| formula | symmetry | functional | remark | result |
|---|---|---|---|---|
| cubic Si(100) covered by cubic TaC(100) | - | r2SCAN+rVV10 with HSE06 band edges | this method failed a lab check: a barrier's change between two metals on one substrate | electron injection barrier 0.770 eV; hole injection barrier 0.346 eV |
| Pbca PdS2(001) on Pm-3m CsCl(110) | - | r2SCAN+rVV10 | - | separation work 0.278 J/m2; shortest interfacial contact distance 3.45 Å; interfacial dipole 0.429 eV |
| I4/mmm HfH2(112) on Ia-3 Sc2O3(100) | - | r2SCAN+rVV10 | - | shortest interfacial contact distance 1.94 Å; interfacial dipole 1.99 eV |
| tetragonal CuGaTe2(110)/tetragonal BaTiO3(100) heterostructure | - | r2SCAN+rVV10 with HSE06 band edges | - | valence band offset of CuGaTe2 with respect to BaTiO3 2.58 eV; conduction band offset of CuGaTe2 with respect to BaTiO3 0.494 eV |
| tetragonal WO3(001)/tetragonal CaO2(001) heterostructure | - | r2SCAN+rVV10 with HSE06 band edges | - | valence band offset of WO3 with respect to CaO2 -1.13 eV; conduction band offset of WO3 with respect to CaO2 -4.57 eV |
| cubic AlP(110) on top of cubic ZnS(110) | - | r2SCAN+rVV10 | - | separation work 1.89 J/m2; shortest interfacial contact distance 2.31 Å; interfacial dipole 0.124 eV |
| I4/mcm Cr5B3(112) on R-3m Bi2Te2S(0001) | - | r2SCAN+rVV10 | - | shortest interfacial contact distance 2.47 Å; interfacial dipole 0.636 eV |
| a-SiO2/a-HfO2 interface with PrO_x interlayer | - | r2SCAN | a learned potential made the glass | Vth change -0.682 V; thickness increase 2.85 Å; formation energy E_f per cation (crystalline oxide reference) -0.422 eV |
| cubic Al(110) on top of cubic Gd2O3(110) | - | r2SCAN+rVV10 | - | shortest interfacial contact distance 1.81 Å; interfacial dipole 2.81 eV |
| R-3m GaGeTe(0001) on Fm-3m GeTe(111) | - | r2SCAN+rVV10 with HSE06 band edges | - | valence band offset of GaGeTe with respect to GeTe -0.424 eV; conduction band offset of GaGeTe with respect to GeTe 0.0980 eV |
| Pm-3m MgAu(100) on P41212 SiO2(001) | - | r2SCAN+rVV10 | - | shortest interfacial contact distance 1.91 Å |
| Ti3V2Ge3 (10-11) | P63/mcm | r2SCAN | - | vacuum work function 3.83 eV |
| orthorhombic Ag2O3(110) on top of TiO2(110) (P42/mnm) | - | r2SCAN+rVV10 | - | separation work 0.849 J/m2; shortest interfacial contact distance 1.74 Å; interfacial dipole -0.621 eV |
| CoAl(110) coating on TaN-terminated TaN(0001) (ε-TaN structure) | - | r2SCAN+rVV10 | - | ideal work of separation (W_sep) 2.68 J/m2; work of adhesion W_ad (at most 2γ_metal) 2.68 J/m2; contact angle θ 89.8 °; interfacial distance 1.81 Å |
| cubic ZnS(110) covered by rhombohedral B13C2(01-12) | - | r2SCAN+rVV10 with HSE06 band edges | this method failed a lab check: a barrier's change between two metals on one substrate | electron injection barrier 2.06 eV; hole injection barrier 1.35 eV |
| cubic Rb2Se(111)/trigonal CaMg2N2(0001) heterostructure | - | r2SCAN+rVV10 with HSE06 band edges | - | valence band offset of Rb2Se with respect to CaMg2N2 -0.566 eV; conduction band offset of Rb2Se with respect to CaMg2N2 -1.24 eV |